DFT results

| Crystal | Symmetry | System | Method | Remark | Result |
|---|---|---|---|---|---|
| Li2MgGeTe4 | I-4 | I substituting for Te, 1 in 16 | PBEsol | doubtful | substitution energy -0.30 eV |
| Mg8YZn4 | I4/mmm | Cu substituting for Mg (14-fold site), 1 in 32 | HSE06 | - | density of states within about 0.4 eV of the Fermi energy 0.293 states/eV per atom |
| (11-20) rhombohedral Co3Ni surface | R-3m | d_slab = 3.7 Å | r2SCAN | - | mean nearest-neighbour (NN) spacing 2.281 angstrom; film thickness measured between the outermost atomic centers 2.276 angstrom; minimum distance between any two atoms 2.202 angstrom |
| (100) orthorhombic Nb3B4 surface | Immm | d_slab = 6.3 Å | PET-OMat-S (machine-learned potential) | - | surface energy 3.20 J/m2 |
| tetragonal Hf2CrN3 | I4/mmm | - | r²SCAN+rVV10 | - | computed band gap 0.00 eV |
| orthorhombic PbCdSn2Se4 | Pmmm | neutral Pb_Se center (next to 2 Cd and 4 Sn), supercell size: 32 atoms, reference: pure elements | r²SCAN+rVV10 | doubtful | defect formation enthalpy ΔH_f 2.10 eV |
| cubic DyAgCu4 | F-43m | - | PBEsol | doubtful | density of states within about 0.4 eV of the Fermi energy 1.194 states/eV per atom; spin polarisation near the Fermi level -60.34 % |
| tetragonal Zr2BiO2 | I4/mmm | neutral Zr_Bi center, supercell size: 25 atoms, reference: pure elements | r2SCAN | - | defect formation enthalpy ΔH_f 2.85 eV |
| Ge8S3Se4Te | Pm | neutral Se-on-S antisite (site 3 of 3), 32-atom cell, from the pure elements | r²SCAN+rVV10 | - | defect formation enthalpy ΔH_f 0.20 eV |
| (010) monoclinic YScMn2CSi2 surface | Cm | d_slab = 9.2 Å | HSE06 | - | magnetization M 0.97 Bohr magnetons per atom |
| (100) tetragonal Ir3CuZn4 surface | I4/mmm | d_slab = 6.3 Å | SG4 | doubtful: it includes the strain energy of another functional's geometry | surface energy 1.98 J/m2 |
| ZrS2 | - | (001)-oriented slab, ~13 Å thick, outermost S replaced by O | r2SCAN | - | computed band gap 0.85 eV |